First-principles data

| compound | symmetry | system | method | remark | result |
|---|---|---|---|---|---|
| HfTi2Cr2N5 | R3m | Sn substituting for Ti (site 1 of 2), 1 in 8 | OFR2 | doubtful: it includes the strain energy of another functional's geometry | substitutional energy 7.21 eV |
| Pd₁₃Te₃ | Fd3̄m | substitutional P impurity at the Te site (PTe) (site 1 of 2), site fraction 1/6 | r²SCAN+SOC | - | density of states N(E) averaged over approximately E_F ± 0.4 eV 0.566 states/eV per atom |